We ran PBEsol on HSE06 geometries on the complex formed by interstitial Cu and B incorporated on the Si sublattice in alpha-quartz silicon dioxide [P3$_{2}$21, #154] (charge -1, spin 1/2, about C2 symmetry, nucleus: O with 2 Si at 1.59 to 1.65 Å, 3.57 Å from the atom with the most spin, mean of 2 alike) (remark: this charge is never the stable one) and found that its a$_{iso}$(¹⁷O) is -11.1 MHz, its anisotropic ¹⁷O hyperfine coupling constant b (A∥ = a + 2b) is -1.67 MHz, its oxygen-17 quadrupole coupling constant (QCC) is -5.21 MHz and its net unpaired spin inside the atomic Voronoi polyhedron is 0.012 electrons.

We ran r2SCAN+rVV10 on a C adatom on Ta(110) (remark: the saddle lies beneath the surface) and found that its nearest-neighbor Ta distance at the saddle point of the minimum-barrier hop is 1.96 Å, its vertical distance above the clean surface's outermost atom at the saddle of the minimum-barrier hop is -0.45 Å, its net Bader charge at the saddle point of the lowest-energy hopping path is -1.74 e and its absolute Hirshfeld spin moment of the adatom at the saddle point of the easiest hop is 0.00 μB.